Q: What does r2SCAN with spin–orbit coupling give for MoTeSe [#164]?
A: The VB spin splitting is 0.00 meV, the linear spin-splitting coefficient for holes is 0.00 eV Å, the conduction-band spin splitting is 0.00 meV and the CB spin-splitting coefficient α is 0.00 eV Å.

Task: estimate the r2SCAN with spin–orbit coupling result for Sc₂Hf₂O₇ [#12].
Answer: VB spin splitting 0.00 meV, linear spin-splitting coefficient for holes 0.00 eV Å, conduction-band spin splitting 0.00 meV and CB spin-splitting coefficient α 0.00 eV Å

Q: What does r2SCAN with spin–orbit coupling give for Cs2HgZn2H6 [P-1]?
A: The VB spin splitting is 0.00 meV, the linear spin-splitting coefficient for holes is 0.00 eV Å, the conduction-band spin splitting is 0.00 meV and the CB spin-splitting coefficient α is 0.00 eV Å.

Q: What does r2SCAN with spin–orbit coupling give for NaAg₂YF₆ [#12]?
A: The VB spin splitting is 0.00 meV, the linear spin-splitting coefficient for holes is 0.00 eV Å, the conduction-band spin splitting is 0.00 meV and the CB spin-splitting coefficient α is 0.00 eV Å.

Task: estimate the r2SCAN with spin–orbit coupling result for K₂LaBiTe₄ [#10].
Answer: VB spin splitting 0.00 meV, linear spin-splitting coefficient for holes 0.00 eV Å, conduction-band spin splitting 0.00 meV and CB spin-splitting coefficient α 0.00 eV Å

Task: estimate the r2SCAN with spin–orbit coupling result for CaGeP₂ [#15].
Answer: VB spin splitting 0.00 meV, linear spin-splitting coefficient for holes 0.00 eV Å, conduction-band spin splitting 0.00 meV and CB spin-splitting coefficient α 0.00 eV Å

Q: What does r2SCAN with spin–orbit coupling give for Ca2AgBiSe4 [P2/m]?
A: The VB spin splitting is 0.00 meV, the linear spin-splitting coefficient for holes is 0.00 eV Å, the conduction-band spin splitting is 0.00 meV and the CB spin-splitting coefficient α is 0.00 eV Å.

Task: estimate the r2SCAN with spin–orbit coupling result for C₁₂H₁₃NO₅ [#2].
Answer: VB spin splitting 0.00 meV, linear spin-splitting coefficient for holes 0.00 eV Å, conduction-band spin splitting 0.00 meV and CB spin-splitting coefficient α 0.00 eV Å

Task: estimate the r2SCAN with spin–orbit coupling result for Rb₆U₂Mo₄O₂₁ [#2].
Answer: VB spin splitting 0.00 meV, linear spin-splitting coefficient for holes 0.00 eV Å, conduction-band spin splitting 0.00 meV and CB spin-splitting coefficient α 0.00 eV Å

Task: estimate the r2SCAN with spin–orbit coupling result for Cs₂Mg₂BiSb [#99].
Answer: VB spin splitting 0.00 meV and conduction-band spin splitting 0.00 meV

Task: estimate the r2SCAN with spin–orbit coupling result for TlHgGaF₆ [#149].
Answer: VB spin splitting 1 meV and conduction-band spin splitting 0.00 meV

Task: estimate the r2SCAN with spin–orbit coupling result for CaAcAl3O7 [P21].
Answer: VB spin splitting 21 meV, linear spin-splitting coefficient for holes 0.11 eV Å and conduction-band spin splitting 0.00 meV

Q: What does r2SCAN with spin–orbit coupling give for Ca₃Ce₂HfN₆ [#12]?
A: The VB spin splitting is 0.00 meV, the linear spin-splitting coefficient for holes is 0.00 eV Å, the conduction-band spin splitting is 0.00 meV and the CB spin-splitting coefficient α is 0.00 eV Å.

Task: estimate the r2SCAN with spin–orbit coupling result for BaMgTe₂ [#62].
Answer: VB spin splitting 0.00 meV, linear spin-splitting coefficient for holes 0.00 eV Å, conduction-band spin splitting 0.00 meV and CB spin-splitting coefficient α 0.00 eV Å

Task: estimate the r2SCAN with spin–orbit coupling result for Ba₂La₃Ti₃NbO₁₅ [#158].
Answer: VB spin splitting 0.00 meV and conduction-band spin splitting 0.00 meV

Q: What does r2SCAN with spin–orbit coupling give for In2GaCl3 [P-1]?
A: The VB spin splitting is 0.00 meV, the linear spin-splitting coefficient for holes is 0.00 eV Å, the conduction-band spin splitting is 0.00 meV and the CB spin-splitting coefficient α is 0.00 eV Å.

Q: What does r2SCAN with spin–orbit coupling give for CuC₂NH₂Br [#2]?
A: The VB spin splitting is 0.00 meV, the linear spin-splitting coefficient for holes is 0.00 eV Å, the conduction-band spin splitting is 0.00 meV and the CB spin-splitting coefficient α is 0.00 eV Å.

Task: estimate the r2SCAN with spin–orbit coupling result for RbNaNiP₂ [#63].
Answer: VB spin splitting 0.00 meV, linear spin-splitting coefficient for holes 0.00 eV Å, conduction-band spin splitting 0.00 meV and CB spin-splitting coefficient α 0.00 eV Å

Q: What does r2SCAN with spin–orbit coupling give for YGaTeO₆ [#163]?
A: The VB spin splitting is 0.00 meV, the linear spin-splitting coefficient for holes is 0.00 eV Å, the conduction-band spin splitting is 0.00 meV and the CB spin-splitting coefficient α is 0.00 eV Å.

Task: estimate the r2SCAN with spin–orbit coupling result for TlLa(CO₃)₂ [#15].
Answer: VB spin splitting 0.00 meV, linear spin-splitting coefficient for holes 0.00 eV Å, conduction-band spin splitting 0.00 meV and CB spin-splitting coefficient α 0.00 eV Å

Q: What does r2SCAN with spin–orbit coupling give for CsK₂OCl [#123]?
A: The VB spin splitting is 0.00 meV, the linear spin-splitting coefficient for holes is 0.00 eV Å, the conduction-band spin splitting is 0.00 meV and the CB spin-splitting coefficient α is 0.00 eV Å.

Q: What does r2SCAN with spin–orbit coupling give for FrRhH4 [C2/c]?
A: The VB spin splitting is 0.00 meV, the linear spin-splitting coefficient for holes is 0.00 eV Å, the conduction-band spin splitting is 0.00 meV and the CB spin-splitting coefficient α is 0.00 eV Å.

Q: What does r2SCAN with spin–orbit coupling give for MoO₃ [#62]?
A: The VB spin splitting is 0.00 meV, the linear spin-splitting coefficient for holes is 0.00 eV Å, the conduction-band spin splitting is 0.00 meV and the CB spin-splitting coefficient α is 0.00 eV Å.

Q: What does r2SCAN with spin–orbit coupling give for SrZr6O2F22 [P63mc]?
A: The VB spin splitting is 0.00 meV and the conduction-band spin splitting is 0.00 meV.

Q: What does r2SCAN with spin–orbit coupling give for InTiPSe₅ [#12]?
A: The VB spin splitting is 0.00 meV, the linear spin-splitting coefficient for holes is 0.00 eV Å, the conduction-band spin splitting is 0.00 meV and the CB spin-splitting coefficient α is 0.00 eV Å.

Task: estimate the r2SCAN with spin–orbit coupling result for Li₂CeTeO₆ [#148].
Answer: VB spin splitting 0.00 meV, linear spin-splitting coefficient for holes 0.00 eV Å, conduction-band spin splitting 0.00 meV and CB spin-splitting coefficient α 0.00 eV Å

Task: estimate the r2SCAN with spin–orbit coupling result for AgCdBr₃ [#11].
Answer: VB spin splitting 0.00 meV, linear spin-splitting coefficient for holes 0.00 eV Å, conduction-band spin splitting 0.00 meV and CB spin-splitting coefficient α 0.00 eV Å

Q: What does r2SCAN with spin–orbit coupling give for Cs₂NaC₆N₉ [#176]?
A: The VB spin splitting is 0.00 meV, the linear spin-splitting coefficient for holes is 0.00 eV Å, the conduction-band spin splitting is 0.00 meV and the CB spin-splitting coefficient α is 0.00 eV Å.

Q: What does r2SCAN with spin–orbit coupling give for RbYSi₂O₆ [#15]?
A: The VB spin splitting is 0.00 meV, the linear spin-splitting coefficient for holes is 0.00 eV Å, the conduction-band spin splitting is 0.00 meV and the CB spin-splitting coefficient α is 0.00 eV Å.

Task: estimate the r2SCAN with spin–orbit coupling result for C28H26N4O4 [P-1].
Answer: VB spin splitting 0.00 meV, linear spin-splitting coefficient for holes 0.00 eV Å, conduction-band spin splitting 0.00 meV and CB spin-splitting coefficient α 0.00 eV Å

Q: What does r2SCAN with spin–orbit coupling give for Ba2AgGaS4 [P21/c]?
A: The VB spin splitting is 0.00 meV, the linear spin-splitting coefficient for holes is 0.00 eV Å, the conduction-band spin splitting is 0.00 meV and the CB spin-splitting coefficient α is 0.00 eV Å.

Task: estimate the r2SCAN with spin–orbit coupling result for Y₃CuSnS₇ [#173].
Answer: VB spin splitting 33 meV and conduction-band spin splitting 1 meV